DFT results

crystal, symmetry, system, method, result
CaB2C6, "Cccm, orthorhombic", nonmagnetic calculation, DFT-r2SCAN, volume 11.5 Å³/atom
HfTi2O, Cmmm, (001) surface, DFT-r2SCAN, work function 3.65 eV
SrCa2CdO4, "Cmmm, orthorhombic", -, r2SCAN+rVV10, formation energy -2.71 eV/atom
Pd3Se4 (100), "C2/m, monoclinic", -, RPBE, surface energy 0.26 J/m2